DFT results

clean Mo(110), reaction Mo(MeCp)(CO)2(NO) → O* + C8H7MoNO2* (Mo(MeCp)(CO)2(NO) = dicarbonyl(methylcyclopentadienyl)(nitrosyl)molybdenum) at a full inhibitor layer of aniline (bound by aniline → C6H6N* + ½ H2; 2.6 per nm²), supercell area 1.54 nm², p$_{gas}$ = 10 Pa by transition-state theory on optB88-vdW//r²SCAN+rVV10 (remark: not checked against measurements; a spectator ligand has slipped on or left its metal; other bonds change too; the inhibitors move aside, over an unknown barrier; with estimated vibrations) => common logarithm of the rate coefficient for the reverse process (per second) at 250 °C 1.4